Simulation summary

Crystal & Symmetry & Theory & net magnetization [μB per atom] \\
\hline
La$_2$Be$_2$SiO$_7$ & P$\bar{4}$2$_1$m, #113 & HSE06 & 0.00 \\